First-principles data

Ba3PbO5(101) surface (space group P4/ncc) by r2SCAN+rVV10 => surface energy γ 0.71 J m⁻²
MnGeSb2 (space group I-42d) by HSE06+D3 (remark: the magnetic order is undecided) => magnetization M 0.00 μB/atom
KMo4O6 (space group P4/mbm) by PBEsol => incompressibility 162 GPa
NaLiTeS3 (space group P2_1/c) by r²SCAN => crystal density 3.06 g/cc, energy relative to the most stable decomposition products -1 meV per atom, cohesive energy per atom 3.10 eV atom⁻¹